Calculated properties

When HfVGa (space group Imma) is calculated with BLYP, the calculated VBM–CBM gap is 0.0 eV. When GaIr (space group Pnma) is calculated with DFT (PBEsol), the calculated VBM–CBM gap is 0.0 eV. We ran HSE12 on AsBi₃Ga₃In (space group R3m) and found that its calculated VBM–CBM gap is 0.0 eV. We ran BLYP+SOC on GaRh₆Sn₄Zn (space group P6/mmm) and found that its calculated VBM–CBM gap is 0.0 eV. When ordered In₀.₆Al₀.₄P₀.₄Sb₀.₆ (space group R3m) ((0001)-plane biaxial strain: +3%, cell clamped out of plane) is calculated with GAM, the calculated VBM–CBM gap is 0.0 eV. We ran HSE06 hybrid DFT on AsHSr (space group P2₁/m) ((010) biaxial strain, ε = -0.8%) and found that its calculated VBM–CBM gap is 1.2 eV. We ran r2SCAN-L on SiTi₂ (space group I4/mcm) and found that its calculated VBM–CBM gap is 0.0 eV. When AuInSTe (space group Cc) is calculated with sX-LDA, the calculated VBM–CBM gap is 2.0 eV. When HTeY (space group P6̄m2) (uniaxial [0001] strain of -2.4%) is calculated with HSE06 hybrid DFT, the calculated VBM–CBM gap is 2.0 eV. When PtS (space group P4₂/mmc) (uniaxial [100] strain of +2%) is calculated with evGW0@r2SCAN, the calculated VBM–CBM gap is 1.4 eV. When unstrained PtS (P42/mmc) is measured, the optical gap is 0.8 eV (300 K, direct). We ran BEEF-vdW on CaCsP (space group P4/nmm) and found that its calculated VBM–CBM gap is 1.7 eV. When Rb2MgGeTe4 (space group I-42m) (-1.6% biaxial strain in the (100) plane) is calculated with GLLB-SC, the calculated VBM–CBM gap is 1.7 eV. When AtO₂Sb (space group Cmcm) ((001) biaxial strain, ε = +2%) is calculated with HSE12s, the calculated VBM–CBM gap is 0.0 eV. When AuPSe4 (space group P-1) is calculated with TASK, the calculated VBM–CBM gap is 1.3 eV. When tetragonal scheelite BiVO4 (space group I41/a) (+1% biaxial strain in the (001) plane) is calculated with HSE06 hybrid DFT, the calculated VBM–CBM gap is 3.3 eV. We ran DSH on Ba2AlTaO6 (space group Fm-3m) (at 8 GPa) and found that its calculated VBM–CBM gap is 6.5 eV.